Within rev-vdW-DF2, SrPt3In2 [P6/mmm, No. 191] (lattice parameters set to SrPt3Al2 values) (remark: doubtful) is found to have a near-Fermi-level density of states (DOS, window half-width ≈ 0.2 eV) of 0.277 states/eV per atom.
Within GGA-PBEsol, Zr3Ti6CN2 [C2/m, No. 12] ((001)-plane biaxial strain: +1.6%) is found to have a computed energy gap of 0.00 eV.
Within rSCAN, Pd is found to have a near-Fermi-level density of states (DOS, window half-width ≈ 0.2 eV) of 2.165 states/eV per atom, a mean magnitude of the group velocity on the Fermi surface of 2.926 10⁵ m/s, a Drude plasma energy ħω_p averaged over directions of 7.280 eV and a ⟨ρλ⟩ (orientational average) of 4.452 10⁻¹⁶ Ω m². When Pd (Fm-3m) is measured, the plasma energy is 6.5 eV (crystalline, Drude range up to 0.16 eV, damping 0.16 eV, optical).
Within SCAN, Nb3Ru [Fm-3m, No. 225] (at 5 GPa) is found to have a computed energy gap of 0.00 eV.